DFT results

Calculations on an orthorhombic nickel monosilicide(001) slab [Pnma, orthorhombic] (13.7 Å film) with vdW-DF-C09 (remark: doubtful: it includes the strain energy of another functional's geometry) yield a specific surface energy of 2.5 J m-2.
With PET-MAD-S 1.6 (machine-learned potential), we obtain for the (110) surface of zinc-blende AlAs [F-43m] (12.2 Å film) a specific surface energy of 0.8 J m-2.
Calculations on the (110) surface of rock-salt CdS [Fm-3m] (17.2 Å film) with DFT (LDA) (remark: doubtful: it includes the strain energy of another functional's geometry) yield a specific surface energy of 0.8 J m-2.
Calculations on an InNa(110) slab [Pm-3m, cubic] (10.7 Å film) with PET-OMAD-S (machine-learned potential) yield a specific surface energy of 0.2 J m-2.
Calculations on a B2 AlIr(110) slab [Pm-3m, cubic] (4.2 Å film) with DFT-PBE (remark: doubtful: it includes the strain energy of another functional's geometry) yield a specific surface energy of 2.1 J m-2.
With MEAM (force field), we obtain for an alpha-titanium(0001) slab (18.6 Å film) a specific surface energy of 2.0 J m-2. Experiment gives Ti (P63/mmc) a mean surface energy of 1.7 J/m².
With MACE-MPA-0+D3(BJ) (machine-learned potential), we obtain for a zinc(II) oxide(11-20) slab (6.6 Å film) a specific surface energy of 1.2 J m-2.
Calculations on a BGe2V(11-20) slab [P3m1, trigonal] (5.4 Å film) with DFT (LDA) (remark: doubtful: it includes the strain energy of another functional's geometry) yield a specific surface energy of 0.9 J m-2.
With PET-MAD-S 1.6 (machine-learned potential), we obtain for the (001) surface of TiW [P21/m] (10.3 Å film) a specific surface energy of 2.7 J m-2.
Calculations on a perovskite magnesium metagermanate(001) slab [Pnma, orthorhombic] (9.9 Å film) with WC (remark: doubtful: it includes the strain energy of another functional's geometry) yield a specific surface energy of 1.4 J m-2.
Calculations on a w-boron nitride(10-10) slab [P63mc, hexagonal] (4.4 Å film) with DFT-r2SCAN yield a specific surface energy of -0.3 J m-2.
Calculations on the (100) surface of C11b NbSi2 [I4/mmm] (6.6 Å film) with DFT-PBEsol (remark: doubtful: it includes the strain energy of another functional's geometry) yield a specific surface energy of 2.6 J m-2.
Calculations on an AsCeRh(010) slab [Pnma, orthorhombic] (6.5 Å film) with DFT (LDA) yield a specific surface energy of 1.5 J m-2.
With PET-OMAD-S (machine-learned potential), we obtain for a B20 AuBe(001) slab (11.6 Å film) a specific surface energy of 1.3 J m-2.
Calculations on an A-type yttria(0001) slab (11.8 Å film) with DFT-PBE yield a specific surface energy of 0.7 J m-2. Experimentally, Y2O3 (cubic, Ia-3) has a mean surface energy of 1.66 J/m² (surface enthalpy).
With DFT-PBE, we obtain for a Cu2MgTi(110) slab [P4/mmm, tetragonal] (8.8 Å film) a specific surface energy of 1.4 J m-2.
Calculations on a GaHSiSr(11-20) slab [P3m1, trigonal] (6.3 Å film) with DFT-r2SCAN yield a specific surface energy of 0.9 J m-2.
Calculations on the (010) surface of GeSiC [C2/m] (3.4 Å film) with DFT (LDA) (remark: doubtful: it includes the strain energy of another functional's geometry) yield a specific surface energy of 1.4 J m-2.
Calculations on the (110) surface of Cu [Fm-3m] (5.0 Å film) with WC (remark: doubtful: it includes the strain energy of another functional's geometry) yield a specific surface energy of 1.9 J m-2. Experimentally, Cu (Fm-3m) has a mean surface energy of 1.6 J/m² (just below melting point, approximate).
Calculations on a tetragonal diplatinum silicide(101) slab (9.9 Å film) with DFT-PBEsol (remark: doubtful: it includes the strain energy of another functional's geometry) yield a specific surface energy of 1.5 J m-2.
With MACE-MPA-0 (machine-learned potential), we obtain for a CdK2Se4Si(100) slab [I-4, tetragonal] (11.3 Å film) a specific surface energy of 0.2 J m-2.
With DFT-r2SCAN, we obtain for a tetragonal STO(100) slab (8.3 Å film) (remark: doubtful: it includes the strain energy of another functional's geometry) a specific surface energy of 1.2 J m-2.
With PBE+D3(BJ), we obtain for the (110) surface of AuLiGa [F-43m] (19.1 Å film) (remark: doubtful: it includes the strain energy of another functional's geometry) a specific surface energy of 1.0 J m-2.
With DFT (LDA), we obtain for a half-Heusler NiSiTi(110) slab (5.9 Å film) (remark: doubtful: it includes the strain energy of another functional's geometry) a specific surface energy of 2.7 J m-2.
Calculations on a (110)-oriented surface of rutile (titania) (12.9 Å film) with DFT-r2SCAN (remark: doubtful: it includes the strain energy of another functional's geometry) yield a specific surface energy of 0.6 J m-2. When TiO2 (rutile, P42/mnm) is measured, the mean surface energy is 2.2 J/m² (calorimetry).
Calculations on the (110) surface of LaAlGe [I41md] (7.7 Å film) with DFT (LDA) (remark: doubtful: it includes the strain energy of another functional's geometry) yield a specific surface energy of 1.2 J m-2.
Calculations on a CoSiTi(010) slab [Pnma, orthorhombic] (3.7 Å film) with DFT (LDA) (remark: doubtful: it includes the strain energy of another functional's geometry) yield a specific surface energy of 2.8 J m-2.
Calculations on the (110) surface of Li2AgSn [Fm-3m] (4.5 Å film) with DFT (LDA) yield a specific surface energy of 0.6 J m-2.
With RPBE, we obtain for a (001)-oriented surface of frohbergite (iron ditelluride) (11.5 Å film) (remark: doubtful: it includes the strain energy of another functional's geometry) a specific surface energy of 1.0 J m-2.
Calculations on the (111) surface of Cs2TeI6 [Fm-3m] (13.4 Å film) with PET-OMat-S (machine-learned potential) yield a specific surface energy of 0.0 J m-2.
Calculations on a dimanganese boride(101) slab [I4/mcm, tetragonal] (4.8 Å film) with BLYP (remark: doubtful: it includes the strain energy of another functional's geometry) yield a specific surface energy of 2.9 J m-2.
With PET-OMat-S (machine-learned potential), we obtain for the (101) surface of TlGaTe2 [I4/mcm] (5.3 Å film) (remark: doubtful) a specific surface energy of 0.1 J m-2.